DFT results

formula; space group; case; functional; remark; result
CrTi6Sb2; No. 189; -; r2SCAN; -; volume 18 Å³ per atom
SrYAgSe3; Cmcm; -; r2SCAN+rVV10; -; distance to the next valence band 0.00 eV
TaGeSb; No. 129; -; r2SCAN; metallic, and in good metals electrons carry most of the heat; "electronic thermal conductivity by Wiedemann Franz at 300 K 16 W/(m K); bulk over shear modulus 1.53; longitudinal sound speed 4.86 km/s; transverse sound speed 2.87 km/s; mean sound speed 3.18 km/s; Debye temperature 355 K; minimum lattice thermal conductivity 0.83 W/(m K)"
Rb2NpTa3O12; R-3m; -; r2SCAN + spin-orbit coupling; -; "valence spin splitting 0.00 meV; valence spin splitting coefficient α 0.00 eV Å; conduction spin splitting 0.00 meV; conduction spin splitting coefficient α 0.00 eV Å"
belovite-type NaSr3GdP3O12F; -; -; r2SCAN; -; "mean Bader basin volume (Na) 8.8 Å³; mean Bader basin volume (Sr) 16.7 Å³; mean Bader basin volume (Gd) 13.8 Å³; mean Bader basin volume (P) 2.8 Å³; mean Bader basin volume (O) 15.3 Å³; mean Bader basin volume (F) 17.2 Å³"
La8SnBi3Te4; R-3m; 119Sn Mössbauer spectrum; r2SCAN+rVV10; -; "isomer shift against CaSnO3 or SnO2 (Sn) 1.95 mm/s; quadrupole splitting (Sn) -0.12 mm/s; field gradient Vzz (Sn) 1.42 ×10²¹ V/m²; field gradient's asymmetry (Sn) 0.00"
Ba6S2I3Br; No. 12; -; r2SCAN+rVV10; -; states at Fermi level with spin-orbit coupling 0.48 per eV per atom
Ti4GeC2As; P-6m2; -; r2SCAN; -; "reflectance (450 nm) 46 %; reflectance (550 nm) 47 %; reflectance (633 nm) 48 %; reflectance (650 nm) 50 %"